Calculated properties

When the (10-10) surface of ScRu3Sn2 (P-3m1) (3.9 Å film) is calculated with DFT-PBEsol, the electronic DOS in a window of about ±0.2 eV centered on the Fermi energy is 1.084 states/eV per atom.
We ran DFT (LDA) on substitutional antimony on the sulfur site (next to 2 Hg and 2 Zn) in monoclinic HgZn$_2$S$_3$ (Cm, #8) (1 in 15) (remark: doubtful: the moment doesn't fit the electron count, so bands are partly filled on this k-mesh) and found that its total spin moment m$_s$ of the cell is 0.828 μB and its max. atomic spin moment m$_s$ is 0.293 μB.
We ran DFT (r2SCAN) on Sn substituting for In (site 3 of 3) in Au5Ag6In3 (P3m1) (11.1% Sn) and found that its unit cell dimension a is 3.028 Å, its lattice constant c is 32.97 Å, its average distance from the impurity site to the 12 nearest atoms is 3.031 Å and its relative change in volume per atom is 0.537 %.
We ran TM on a freestanding sheet of monoclinic ZrSnS$_4$ (C2/c, #15) (1 layer) and found that its conduction band minimum below the vacuum level is 5.62 eV.
We ran rev-vdW-DF2 on GeSb2S4 (R3m) (under -0.8% of biaxial strain in the (0001) plane) and found that its unit cell dimension a is 3.832 Å and its lattice constant c is 38.08 Å.
When the tetragonal Hf$_2$NiSi$_2$(100) surface (P4/mbm, #127) (12.3 Å film) is calculated with mBEEF (remark: doubtful: it includes the strain energy of another functional's geometry), the specific surface energy is 2.18 J/m2.
When orthorhombic LaBiO$_3$ (Pnma, #62) is calculated with MACE-MPA-0 (machine-learned potential), the ΔH$_f$ is -2.47 eV atom⁻¹.
We ran DFT-PBEsol on a neutral cobalt-on-zinc antisite in cubic ScCo$_4$Zn (F$\bar{4}$3m, #216) (24-atom cell) and found that its electronic DOS in a window of about ±0.4 eV centered on the Fermi energy is 1.199 states/eV per atom, its spin polarization ratio near the Fermi energy is -60.83 %, its total spin moment m$_s$ of the cell is 20.91 μB and its max. atomic spin moment m$_s$ is 1.752 μB.
When neutral interstitial oxygen in cubic ordered Sc$_2$Cd$_{0.5}$Zn$_{0.5}$O$_4$ (F$\bar{4}$3m, #216) (28-atom cell) is calculated with vdW-DF2, the theoretical max. energy gap near E$_F$ is 2.627 eV and the theoretical HOMO-LUMO gap is 2.627 eV.
When tetragonal ordered AcOBr$_{0.75}$Cl$_{0.25}$ (I4mm, #107) is calculated with HLE17, the m$_e$* is 0.70 mₑ.
When orthorhombic In$_2$AlSb$_3$ (Pmmn, #59) is calculated with SOGGA, the volume per atom is 25.0 Å^3/atom.
We ran hybrid DFT (HSE06) on substitutional lithium on the sodium site in orthorhombic CsNa$_2$H$_3$ (Immm, #71) (1 in 18) and found that its substitutional energy is -0.18 eV.
When hexagonal IrZnGa (P$\bar{6}$2m, #189) is calculated with r2SCAN+SOC, the electronic DOS in a window of about ±0.4 eV centered on the Fermi energy is 0.363 states/eV per atom.
When SrPb5Te6 (P-31m) is calculated with hybrid DFT (HSE06), the ΔH$_f$ is -0.67 eV atom⁻¹.
When neutral interstitial oxygen in monoclinic Rb$_2$Ti$_6$O$_{13}$ (rubidium hexatitanate) (C2/m, #12) (42-atom cell, from the pure elements) is calculated with r2SCAN+D3(BJ) (remark: doubtful: it includes the strain energy of another functional's geometry), the defect formation energy is 0.90 eV.
We ran SOGGA11 on Co2Si3Ge (Pn-3m) and found that its electronic DOS in a window of about ±0.4 eV centered on the Fermi energy is 0.435 states/eV per atom and its E$_{mix}$ (ref. CoSi$_2$ and CoGe$_2$, both Fm$\bar{3}$m) is 34.16 meV atom⁻¹.
We ran PBEsol+DMFT on WCoSr2O6(100) surface (#87) (11.0 Å film) (remark: not the ground state) and found that its long-time d-shell moment in the paramagnet (maximum over sites) is 2.855 μB and its largest instantaneous d-shell moment m$_{inst}$ is 2.889 μB.
We ran HSE12s on the rhombohedral Sc$_4$Au$_2$CuGa(11$\bar{2}$0) surface (R$\bar{3}$m, #166) (11.7 Å film) and found that its WF is 3.82 eV.
When cubic V$_4$Mn$_3$Mo (Im$\bar{3}$m, #229) is calculated with DFT (r2SCAN) (remark: doubtful), the net magnetic moment μ is 0.13 μB per atom.
We ran DFT-PBEsol on tetragonal SrPd$_2$GeP (I4mm, #107) and found that its electronic DOS in a window of about ±0.4 eV centered on the Fermi energy is 0.484 states/eV per atom.
We ran optPBE-vdW on cubic Laves phase LaRh$_2$ (remark: doubtful: the average over energy may be far from the value at the Fermi level itself, and can even change the other way) and found that its electronic DOS in a window of about ±0.4 eV centered on the Fermi energy is 0.726 states/eV per atom.
When the orthorhombic Rb$_2$PdF$_3$Br(110) surface (Amm2, #38) (9.0 Å film) is calculated with DFT (r2SCAN) (remark: doubtful: the cells may differ in a second way, such as a distortion that only some of them made, so their differences needn't come from the stated change), the conduction band minimum below the vacuum level is 3.36 eV.
We ran HSE03 on the orthorhombic TlIn$_4$I$_5$(100) surface (Immm, #71) (9.6 Å film) and found that its conduction band minimum below the vacuum level is 2.73 eV.
When a neutral carbon-on-gold antisite in hexagonal Ta$_4$AuC$_2$P (P$\bar{6}$m2, #187) (32-atom cell) is calculated with DFT (r2SCAN), the greatest distance moved by any host atom is 0.123 Å.